Calculated properties

AuInRh2 (space group P4/mmm, tetragonal) / r²SCAN / interband ε2 (0.5 eV): 48 / interband ε2 (0.75 eV): 36 / interband ε2 (1 eV): 38 / interband ε2 (1.25 eV): 32 / interband ε2 (1.5 eV): 28 / interband ε2 (2 eV): 20
GaRhTa (space group P63/mmc, hexagonal) / r²SCAN / interband ε2 (3 eV): 16 / interband ε2 (5 eV): 10
Al2NiPt (space group P4/mmm, tetragonal) / r²SCAN / interband ε2 (3 eV): 12 / interband ε2 (5 eV): 7.0
AlLaY (space group I4mm, tetragonal) / r²SCAN / interband ε2 (3 eV): 12 / interband ε2 (5 eV): 5.9
NbTaZn4 (space group F-43m, cubic) / r²SCAN / interband ε2 (0.5 eV): 38 / interband ε2 (0.75 eV): 36 / interband ε2 (1 eV): 40 / interband ε2 (1.25 eV): 47 / interband ε2 (1.5 eV): 22 / interband ε2 (2 eV): 19
Ni4Y3 (space group Cmcm, orthorhombic) / r²SCAN / interband ε2 (0.5 eV): 71 / interband ε2 (0.75 eV): 53 / interband ε2 (1 eV): 41 / interband ε2 (1.25 eV): 38 / interband ε2 (1.5 eV): 28 / interband ε2 (2 eV): 20
Au7Ga3Sn (space group C2/m, monoclinic) / r²SCAN / interband ε2 (3 eV): 11 / interband ε2 (5 eV): 5.2
CoCu2Ni6 (space group P-6m2, hexagonal) / r²SCAN / interband ε2 (3 eV): 11 / interband ε2 (5 eV): 4.9
In2PdRh (space group P4/mmm, tetragonal) / r²SCAN / interband ε2 (3 eV): 9.2 / interband ε2 (5 eV): 8.8
BaPdSn3 (space group I4mm, tetragonal) / r²SCAN / interband ε2 (3 eV): 14 / interband ε2 (5 eV): 6.0
BiGaMg (space group Pnma, orthorhombic) / r²SCAN+rVV10 / interband ε2 (0.5 eV): 11 / interband ε2 (0.75 eV): 20 / interband ε2 (1 eV): 41 / interband ε2 (1.25 eV): 72 / interband ε2 (1.5 eV): 65 / interband ε2 (2 eV): 32
FeRh2Ru (space group P4/mmm, tetragonal) / r²SCAN / interband ε2 (0.5 eV): 113 / interband ε2 (0.75 eV): 111 / interband ε2 (1 eV): 103 / interband ε2 (1.25 eV): 91 / interband ε2 (1.5 eV): 65 / interband ε2 (2 eV): 43
AgMg3Sc4 (space group P4/mmm, tetragonal) / r²SCAN / interband ε2 (0.5 eV): 41 / interband ε2 (0.75 eV): 25 / interband ε2 (1 eV): 18 / interband ε2 (1.25 eV): 18 / interband ε2 (1.5 eV): 19 / interband ε2 (2 eV): 16
AuMg2 (space group P-62m, hexagonal) / r²SCAN / interband ε2 (0.5 eV): 153 / interband ε2 (0.75 eV): 76 / interband ε2 (1 eV): 31 / interband ε2 (1.25 eV): 23 / interband ε2 (1.5 eV): 24 / interband ε2 (2 eV): 16
TlSc3N2 (space group P63/mmc) / r²SCAN / interband ε2 (3 eV): 5.6 / interband ε2 (5 eV): 9.0
GeLi3Pd4 (space group I4/mmm, tetragonal) / r²SCAN / interband ε2 (0.5 eV): 64 / interband ε2 (0.75 eV): 44 / interband ε2 (1 eV): 36 / interband ε2 (1.25 eV): 28 / interband ε2 (1.5 eV): 21 / interband ε2 (2 eV): 16
Mg2Rh9Zn (space group P4/mmm, tetragonal) / r²SCAN / interband ε2 (3 eV): 11 / interband ε2 (5 eV): 6.7
BNi3Zn (space group Pmma, orthorhombic) / r²SCAN / interband ε2 (0.5 eV): 69 / interband ε2 (0.75 eV): 49 / interband ε2 (1 eV): 46 / interband ε2 (1.25 eV): 30 / interband ε2 (1.5 eV): 24 / interband ε2 (2 eV): 19
FePtRh2 (space group P4/mmm, tetragonal) / r²SCAN / interband ε2 (3 eV): 16 / interband ε2 (5 eV): 5.2
Sb2SeTe3Y6 (space group C2/m, monoclinic) / r²SCAN+rVV10 / interband ε2 (3 eV): 6.7 / interband ε2 (5 eV): 9.4
AuPd4 (space group Immm, orthorhombic) / r²SCAN / interband ε2 (3 eV): 9.5 / interband ε2 (5 eV): 4.8
Co2Pd2AsP (space group P4mm) / r²SCAN / interband ε2 (0.5 eV): 42 / interband ε2 (0.75 eV): 41 / interband ε2 (1 eV): 32 / interband ε2 (1.25 eV): 28 / interband ε2 (1.5 eV): 25 / interband ε2 (2 eV): 17
Cu2Hf3Ti (space group P4mm, tetragonal) / r²SCAN / interband ε2 (3 eV): 17 / interband ε2 (5 eV): 9.4
MnFeRh6 (space group P4/mmm) / r²SCAN / interband ε2 (0.5 eV): 181 / interband ε2 (0.75 eV): 95 / interband ε2 (1 eV): 76 / interband ε2 (1.25 eV): 63 / interband ε2 (1.5 eV): 53 / interband ε2 (2 eV): 33